DFT results

Compound; System; Functional; d_min(P–S), q = -1 [Å]; Displacement of P from the lattice site in charge state -1 [Å]; d_min(P–S), q = -2 [Å]; Displacement of P from the lattice site in charge state -2 [Å]
zincblende ZnS; phosphorus-for-zinc substitution (P_Zn); HSE06; 2.30; 0.84; 2.28; 1.42